Computed values

Within SevenNet-l3i5 (machine-learned potential), CuIn2Sn2 [C2/c] (+1% biaxial strain in the (100) plane, other dimensions held) is found to have an E_strain of 1.485 meV per atom and a ⟨σ_∥⟩ (tension positive) of 0.952 GPa.

cubic rubidium aluminate (RbAlO2) [Fd-3m] (same cell size and shape as CsAlO2) was studied in WC, where its isotropic Poisson ratio (VRH) equals 0.297, its aggregate compressional wave velocity V_P equals 6.228 km/s, its transverse elastic wave velocity in the polycrystal equals 3.348 km/s and its elastic-constant Debye temperature T_D equals 435.0 K.

Within DFT-PBE, orthorhombic titanium(IV) oxide (TiO2) [Pca2_1] (same cell size and shape as ZrO2) is found to have a computed band gap E_g of 2.1 eV. As measured, unstrained TiO2 (phase not stated) has a band gap of 3.2 eV (pure).

Within DFT-PBE, cubic dilanthanum tricarbide (La2C3) [I-43d] is found to have a DOS within ~0.4 eV of E_F of 0.669 states/eV per atom.

cubic AsTe [Fm-3m] (+1% biaxial strain in (111), no Poisson relaxation) was studied in DFT-PBEsol, where its E_strain equals 2.026 meV per atom and its ⟨σ_∥⟩ (tension positive) equals 1.442 GPa.

cubic AuMn [Pm-3m] (same cell size and shape as VMn) was studied in PET-OMat-S (machine-learned potential), where its single-crystal elastic constant C11 equals 418.2 GPa, its single-crystal elastic constant C12 equals 453.4 GPa and its single-crystal elastic constant C44 equals 254.1 GPa.

tetragonal IrAgCuAl9 [P4mm] was studied in MACE-MPA-0 (machine-learned potential), where its mean atomic volume equals 15 Å3/atom.

sulvanite-type copper tantalum selenide [P-43m] (+2.4% strain along [111], no Poisson relaxation) was studied in DFT-PBEsol (remark: without LO-TO splitting), where its ω_max(Γ) equals 278 1/cm.